{"formula": "monoclinic (P21/c) ZrO2 with Ga on 6.25% of the cation sites and compensating vacancies on 1.56% of the O sites", "case": "clamped to the polar phase's (001) plane at +1% biaxial strain, in its own lowest orientation, one quasi-random Zr30Ga2O63 cell", "xc": "HSE06 on r²SCAN+rVV10 geometries", "remark": "not checked against measurements", "highest occupied energy level vs. that of the ferroelectric Pca2_1 film, aligned on the anions [eV]": 0.08, "anion-aligned conduction band edge, with the polar Pca21 film's conduction band edge as zero [eV]": 0.26}
{"formula": "GaAs(110) slab, initially bare, with F surface coverage of 8.9 atoms per square nanometre", "case": "removal of one surface atom as GaF3(g), 1.35 nm² cell", "xc": "HSE06//r²SCAN+rVV10", "remark": "not checked against measurements; a rebuilt layer, which a real surface needn't reach; an upper bound", "minimum removal energy over the sites sampled, any ligands coming from the surface [eV]": 1.95}
{"formula": "Ga₂O₃ in the amorphous state", "case": "Ga atom (bonded to 6 O; to 5 O without the defect; 3.22 Å from the defect) at interstitial H (charge -1; as H on metal; nearest metals Ga at 1.5 Å, Ga at 2.5 Å, Ga at 2.8 Å, Ga at 3.2 Å and Ga at 3.4 Å)", "xc": "r²SCAN", "remark": "such values missed their lab check; a learned potential made the glass; usually not the lowest form at this charge", "⁷¹Ga C_Q [MHz]": 6.8, "quadrupolar asymmetry": 0.47}
{"formula": "alpha-GaN", "case": "F_N–Zn_Ga complex, in its lowest form at each charge", "xc": "HSE06", "remark": "not checked against measurements", "relaxation volume at charge +1, Fermi level at the top of the valence band [Å^3]": 6.7, "relaxation volume (charge state +1, electron reservoir at the CBM) [Å^3]": 12.8, "rate of change of the formation energy with equibiaxial tensile strain in (001), charge +1, Fermi level at the top of the valence band [meV/%]": -156, "strain sensitivity of the charged-state formation energy at the VBM, q = +1, uniaxial tensile stress along [100], signed per unit tensile strain [meV/%]": -53}
{"formula": "(2×2)-O_fcc/Ir(111) at θ_O = 0.25", "case": "surface Ir atom (bonded to O and 9 Ir, and to Sn of the adsorbate; 1.1 Å below the adsorbate-free surface's top heavy atom) beside intact adsorbed SnCl4, coverage 0.98 per nm²", "xc": "PBEsol ΔSCF on r²SCAN+rVV10 geometries", "remark": "its lab check passed, but had no case like this; at best metastable, as a reacted form is lower", "Ir 4f7/2 BE (vs. E_F, one-point calibration to experiment) [eV]": 60.80, "Ir 4f7/2 CLS relative to the substrate component [eV]": -0.01}
{"formula": "CO on Br-precovered Mo(110) (6.2 Br/nm²)", "case": "1.12 nm² cell", "xc": "rev-vdW-DF2", "adsorbate net charge from Bader charge analysis [e]": -0.54, "work function change upon adsorption, ΔΦ [eV]": 0.23, "highest-frequency harmonic mode of the adsorbate [1/cm]": 1824}
{"formula": "reaction Zr(CH3)2Cp2* → Zr(CH2)(CH3)Cp2* + H* on Al-terminated D023-ZrAl3(110)", "xc": "harmonic transition-state theory on rev-vdW-DF2", "remark": "this method missed its lab check on barriers; the barrier may be too low, as DFT didn't follow the whole path", "200 °C forward rate constant, log10(k/s⁻¹)": 4.4, "300 °C forward rate constant, log10(k/s⁻¹)": 5.9, "400 °C forward rate constant, log10(k/s⁻¹)": 7.0, "log10 of the backward rate constant in site⁻¹ s⁻¹ at 300 °C and unit coverages": -0.8, "log10 of the reaction probability per incident gas molecule at 300 °C": -6.2}
{"formula": "TiSi₂O₆ in the amorphous state", "case": "one N2 molecule, at one cell's bottleneck, in a ring of 2 Ti, 4 Si and 6 O atoms, centred 1.89 Å from the nearest atom of the undisturbed glass, closest contact N to O 2.52 Å, at the transition state", "xc": "r²SCAN+rVV10", "remark": "a learned potential made the glass", "overall charge on the molecule by Bader partitioning [e]": -0.04, "bond length r of the molecule [angstrom]": 1.113, "maximum atomic displacement of the glass [angstrom]": 0.77, "deformation energy of the glass [eV]": 0.42}
{"formula": "Si–O bond-breaking reaction of the HF₂⁻ anion with the titanium silicate cluster SiF₃-OTi(OH)₃ in water", "case": "3 further explicit waters, etchant at 1 mol/L, associative path", "xc": "LC-ωPBE-D3(BJ)/SMD//B3LYP-D4", "remark": "this method missed its lab check; includes the metal's uptake of water; the metal may hold too few waters; forms with a further bridge, which can be much lower, were left out", "Gibbs free energy of the reactant complex relative to the separated reactants at 25 °C [kJ/mol]": 3.0, "ΔG‡(TS1) vs. separated reactants (Si–F formation + H transfer, 25 °C) [kJ/mol]": 22.4, "Gibbs free energy of the first intermediate (adduct) relative to the separated reactants at 25 °C [kJ/mol]": -21.1, "Gibbs energy at 25 °C of the second transition state, where the silicon–fluorine bond forms, referenced to infinitely separated reactants [kJ/mol]": 9.2, "G(INT2, adduct) − G(separated reactants) at 25 °C [kJ/mol]": -47.1, "ΔG(separated reactants → TS3) at 25 °C with 3 H transfers in TS3 [kJ/mol]": 9.8}
{"formula": "alpha-Al2O3", "sg": "R-3c", "case": "Ge on Al's site next to Hf on Al's site, in its lowest form at each charge", "xc": "HSE06", "remark": "the supercell may bias an open shell's anisotropy; not checked against measurements", "ε(-1/-2) − E_VBM at ΔV/V = -1.5% (hydrostatic) [eV]": 7.002, "ε(-1/-2) − E_VBM at ΔV/V = +1.5% (hydrostatic) [eV]": 6.738, "CTL (-1/-2) referenced to the valence band edge, +2% in-plane biaxial strain on (001) [eV]": 6.348, "defect level E(-1/-2) − E_v, uniaxially stressed along [100] to -1% strain [eV]": 6.928, "defect level E(-1/-2) − E_v, uniaxially stressed along [100] to +1% strain [eV]": 6.780}
{"formula": "amorphous Ga-Zn mixed oxide with a molar Ga-to-Zn ratio of 2:1", "case": "Zn atom (bonded to 4 O; 3.89 Å from the defect) at an O vacancy (charge 0; the missing O was bonded to 2 Ga and 1 Zn; nearest metals Ga at 1.5 Å, Ga at 1.6 Å, Zn at 1.6 Å, Zn at 3.7 Å and Ga at 3.8 Å)", "xc": "HSE06 on r²SCAN geometries", "remark": "such values missed their lab check; a learned potential made the glass", "C_Q (e²qQ/h) of ⁶⁷Zn [MHz]": 37.1}
{"formula": "the reaction HCOOH* → CHOH* + O* on Rh(111) precovered with 1.9 (Cp) per nm²", "case": "1.57 nm² cell", "xc": "harmonic transition-state theory on r²SCAN+rVV10//rev-vdW-DF2", "remark": "the same calculation in rev-vdW-DF2 missed its lab check on clean surfaces' barriers; any barrier to entering the layer is left out; the slab's lower magnetic state isn't used", "base-10 logarithm of the reaction probability per incident gas molecule at 300 °C, if not blocked by the layer": -4.9}
{"formula": "Si(100)-2×1 slab with the dangling bond of every dimer atom saturated by one H", "case": "reaction Si-H* + AlEt3 → Si-Et* + AlHEt2 (ligand's swap with surface hydrogen), 1.18 nm² cell", "xc": "HSE06-D3(BJ)//r²SCAN+rVV10", "remark": "its k-points omit Γ, so the gap may be too wide", "E_LUMO of the reacted slab vs. vacuum (any gas-phase product removed) [eV]": -3.18}
{"formula": "Si on W's site beside a vacancy of Se in free-standing monolayer 2H-WSe2", "xc": "HSE06", "remark": "not checked against measurements", "binding energy E_b (energy cost of separating the pair) for neutral pair from neutral constituents [eV]": 1.52}
{"formula": "monoclinic HfO₂", "case": "Al_Hf–W_Hf complex, charge 0, spin 1/2, about C1 symmetry, nucleus: W with 7 O at 1.93 to 2.20 Å, part of the defect and with the most spin", "xc": "HSE06", "remark": "transition-metal guests' couplings missed their lab check; much of the isotropic part may be the PAW potential's error; the PAW potential made test molecules' isotropic parts too large; the orbital term is left out, and may be large; the isotropic part lacks core polarization; in a test radical the isotropic part was over 25% off the all-electron value", "isotropic hyperfine parameter a for ¹⁸³W [MHz]": -177}
{"formula": "amorphous SiO₂ with 4.1 OH/nm²", "case": "band of the symmetric C-H stretch of CH2 bonded to two C (mixed with the symmetric C-H stretch of CH3 bonded to C; one mode per cell) at the reacting site after the step O-H* + O-Si(nPr)Cl2* → (O)2Si(nPr)Cl* + HCl (earlier: Si(nPr)Cl3 binds at O-H and loses Cl as HCl), 1.5 nm² cell", "xc": "r²SCAN+rVV10", "remark": "not checked against measurements; one small patch, and a learned potential made the glass; the product may have lower forms", "IR intensity per cell with the field normal to the surface [km/mol]": 20}
{"formula": "SiH2I adsorbed on Si-terminated IrSi(011) (axes b < a < c) precovered with 7.6 Si per nm²", "case": "1.57 nm² cell", "xc": "rev-vdW-DF2", "adsorbate net charge from Bader charge analysis [e]": 0.00, "work function change upon adsorption, ΔΦ [eV]": -0.07, "highest-frequency harmonic mode of the adsorbate [1/cm]": 2168}
{"formula": "zirconium at the coincidence boundary joining the (110) planes of molybdenum and body-centred cubic tantalum", "case": "one solute atom per 0.63 nm², matched at 9:8 surface cells, rotated by 19.5°, Ta strained by 1.1% and 1.1%", "xc": "RPBE", "remark": "not checked against measurements; an idealized interface, with no sites tried inside the Ta; an atom of the conductor has entered the other material", "ΔE_seg for the most stable segregation site, bulk Mo substitutional reference (negative = attractive) [eV]": 0.14}
{"formula": "amorphous Ga-Zn oxide (Ga:Zn = 1:5)", "case": "Zn atom (bonded to 5 O at 1.92 to 2.50 Å), defect-free, quenched sample 7", "xc": "HSE06 on r²SCAN geometries", "remark": "such values missed their lab check; a learned potential made the glass", "C_Q (e²qQ/h) of ⁶⁷Zn [MHz]": 22.1}
{"formula": "dissociation SiH₂Cl₂* → SiHCl₂* + H* on the mixed Ru/Si-terminated RuSi(110) surface (CsCl structure) precovered with 16.5 Ru atoms per nm²", "case": "0.97 nm² cell", "xc": "RPBE//rev-vdW-DF2", "remark": "the surface itself rearranges; the program warned about an electronic state; an adsorbed state may be short-lived; no saddle was found on the path; further bonds break past the saddle; the top lies below the separated reactants or products", "highest energy on the proposed pathway, referenced to products adsorbed on separate slabs [eV]": 1.77}
{"formula": "Nb_Ga-substituted α-Ga₂O₃ (R-3c) at an Nb fraction of 1.56% on the Ga site, 6.5×10²⁰ cm⁻³", "case": "periodic array of neutral dopants, at the undoped r2SCAN lattice, no spin-orbit coupling", "xc": "TASK on r²SCAN geometries", "remark": "not checked against measurements; one dopant per cell can't show mixed charge states", "number of free charge carriers in the host bands per impurity atom": 0.00}
{"formula": "*Mo(NH)(PF₃) → *Mo(PF₃) + *NH on β-Mo₂N(001) (Mo/N-terminated)", "xc": "rev-vdW-DF2", "remark": "this method puts whole depositions too far uphill", "reaction energy with each species adsorbed separately [eV]": 0.31}
{"formula": "Ge-I", "case": "In_Ge–P_Ge complex, at the measured lattice, charge 0, atom: In with 1 P at 2.56 Å and 3 Ge at 2.56 Å, part of the defect", "xc": "r²SCAN ΔSCF", "remark": "such values missed their lab check, which had only other elements; one k-point can split like atoms by about 0.3 eV", "In 3d core-level binding energy shift relative to substitutional In on the Ge site in charge state -1 [eV]": 0.53, "initial-state term of ΔE_B(In 3d) (reference: In on the Ge site, defect charge -1) [eV]": 0.47, "In 3d XPS shift due to final-state effects (referenced to indium substituting for germanium in the -1 charge state) [eV]": 0.06}
{"formula": "Hf", "sg": "P6₃/mmc", "case": "point defect Liᵢ", "xc": "PBEsol on r²SCAN geometries", "remark": "not checked against measurements", "dissolution energy of Li, referenced to bulk Li [eV]": 2.87}
{"formula": "Co substituting for Ti at the coincidence interface of C54 TiSi2(001) with Ti-terminated TiN(111)", "case": "one solute atom per 1.38 nm², matched at 7:19 surface cells, rotated by 4.2°, TiN strained by -3.1% and -3.6%, with a the shortest axis and c the longest", "xc": "PBEsol", "remark": "the same calculation in r2SCAN missed its lab check; an idealized interface, with no sites tried inside the TiN; the host has moments that may be an artifact; the interface was relaxed in a higher electronic state; the fracture surfaces are metastable; the conductor would break within itself first", "free-surface minus interface segregation energy per solute atom (Rice-Wang, negative = embrittling), with the solute on the TiN fracture surface [eV]": 2.08}
{"formula": "4H-SiC", "sg": "P63mc", "case": "Ti on Si's site next to interstitial C, 4H polytype, charge +1, spin 1/2, on the quasi-cubic site of Si, about Cs symmetry, nucleus: C with 1 C at 1.29 Å, 1 Si at 1.78 Å and 1 Ti at 2.07 Å, part of the defect, 1.29 Å from the atom with the most spin", "xc": "HSE06", "remark": "this charge is never the stable one", "A_iso(¹³C) [MHz]": -13.5, "dipolar ¹³C hyperfine coupling constant T (A∥ = a_iso + 2T) [MHz]": 16.0, "Voronoi spin population of the atom [electrons]": 0.134, "p contribution to the site's PAW-sphere spin magnetisation [electrons]": 0.063}
{"formula": "Al1 N1 Ti2", "sg": "P6₃/mmc", "case": "calcium diffusion by exchange with a vacancy, on Al's site, paired with a vacancy of Al", "xc": "optB86b-vdW on r²SCAN geometries", "remark": "the same calculation in r2SCAN missed its lab check", "E_a for diffusion at constant c_v [eV]": 0.54}
{"formula": "amorphous In-Ga-Zn-O (In:Ga:Zn = 3:1:1)", "case": "Zn atom (bonded to 4 O; 3.41 Å from the defect) at interstitial H (charge -1; as a hydroxyl; nearest metals Ga at 2.6 Å, Ga at 2.7 Å, In at 2.7 Å, In at 2.8 Å and In at 3.2 Å)", "xc": "HSE06 on r²SCAN geometries", "remark": "such values missed their lab check; a learned potential made the glass; metals trap two of the electrons, and in HSE06 such forms are almost never as stable as charge +1", "C_Q (e²qQ/h) of ⁶⁷Zn [MHz]": 39.5}
{"formula": "Y atom occupying an Ti site in amorphous Ti₄₇N₃₃O₂₀", "case": "mean over sites", "xc": "PBEsol on r²SCAN geometries", "remark": "not checked against measurements; a learned potential made the glass; sites were chosen for an easy hop of the host's atom", "binding energy of the solute–V_Ti pair at neighbouring sites (positive = bound) [eV]": 0.34, "jump barrier into an adjacent titanium vacancy [eV]": 0.49, "ΔQ relative to Ti self-diffusion (ΔE_m − E_b, vacancy mechanism, E_b > 0 for attraction) [eV]": -0.89}
{"formula": "β-Si₃N₄(0001) surface with 6.0 OH/nm² and 6.0 NH/nm²", "case": "ordered monolayer of the silanetriol C11H24O3Si (O-H* + R-Si(OH)3 → O-Si(OH)2R* + H2O, R = undec-10-enyl), 4 molecules per nm², 2 per cell", "xc": "BEEF-vdW on rev-vdW-DF2 geometries", "remark": "not checked against measurements; the silanes aren't cross-linked; the uncoated surface has a lower, rebuilt form", "monolayer formation energy per molecule from the uncoated substrate and the vapor (negative values favorable) [eV]": -0.73}
{"formula": "aqueous conversion of [Te(H3SiO4)(OH)3] (seesaw, singlet, ligand bound by 1 O, protonated at O ×3) to [TeO(H3SiO4)(OH)(H2O)2] (square pyramidal, singlet, ligand bound by 1 O, protonated at O ×3)", "case": "balanced by liquid water; ligand, in any protonation state: silicate", "xc": "PBE0-D3(BJ)/SMD//B3LYP-D4 with no outer waters", "remark": "not checked against measurements", "ΔG°(25 °C) [kJ/mol]": 15.6}
{"formula": "interstitial hydrogen near the interface between amorphous Al₂O₃ and bixbyite In₂O₃(001)", "case": "2.6 Å into the bixbyite In2O3 from interface 2, bonded to 1 O at charge +1, bonded to 1 Al + 1 In at charge -1", "xc": "HISS", "remark": "one site in one model; one charge is only metastable; not converged with the cell's size; its depth differs with its charge; the same calculation in HSE06 missed its lab check", "+1/-1 transition level above the VBM of bixbyite In₂O₃ [eV]": 4.00}